DFT results

Au7Ca3Ge2Sn2 (Imm2)
functional: r²SCAN
plasma frequency: 3.77 eV
rms Fermi velocity: 5.88 ×10⁵ m/s
resistivity times mean free path: 22.2 ×10⁻¹⁶ Ω m²
lowest plasma frequency: 3.14 eV
highest plasma frequency: 4.59 eV
resistivity times mean free path along best axis: 16.1 ×10⁻¹⁶ Ω m²

LaMgY2 (P4/mmm)
functional: r²SCAN
plasma frequency: 3.06 eV
rms Fermi velocity: 3.70 ×10⁵ m/s
resistivity times mean free path: 20.8 ×10⁻¹⁶ Ω m²
lowest plasma frequency: 1.11 eV
highest plasma frequency: 3.67 eV
resistivity times mean free path along best axis: 14.9 ×10⁻¹⁶ Ω m²

CaCuGeSi2Sr (Fmmm)
functional: r²SCAN
plasma frequency: 1.98 eV
rms Fermi velocity: 5.17 ×10⁵ m/s
resistivity times mean free path: 66.2 ×10⁻¹⁶ Ω m²
lowest plasma frequency: 1.49 eV
highest plasma frequency: 2.20 eV
resistivity times mean free path along best axis: 52.5 ×10⁻¹⁶ Ω m²

CoRuSnTi (F-43m)
functional: r²SCAN
plasma frequency: 2.87 eV
rms Fermi velocity: 3.50 ×10⁵ m/s
resistivity times mean free path: 22.7 ×10⁻¹⁶ Ω m²